Calculated properties

PBEsol gives BaIrNiCu (R3m, no. 160) ((0001) plane strained biaxially by -0.8%) a lowest zone-center optical phonon frequency (negative if imaginary) of 51.40 cm⁻¹.

HSE12 gives SrAg2Al3 (P6/mmm, no. 191) a volume per atom of 20.4 Å^3/atom.

PET-OMat-S (machine-learned potential) predicts that MgZrN2 (R-3m, no. 166) ((0001) plane strained biaxially by -1%) has a κl,avg (300 K) of 16.50 W m⁻¹ K⁻¹, a κL perpendicular to c at room temperature of 19.19 W m⁻¹ K⁻¹, a c-axis κ_lat at room temperature of 11.13 W m⁻¹ K⁻¹ and an orientation-averaged phonon thermal conductivity at room temperature for isotopically pure material of 17.09 W m⁻¹ K⁻¹.

MACE-MPA-0 (machine-learned potential) predicts that Zn2OS (I-42d, no. 122) has a G_VRH of 33.21 GPa, a Young's modulus E in the Hill approximation of 88.24 GPa, a C11 of 111.6 GPa, a C12 of 71.84 GPa, a C13 of 74.14 GPa and a C33 of 109.3 GPa.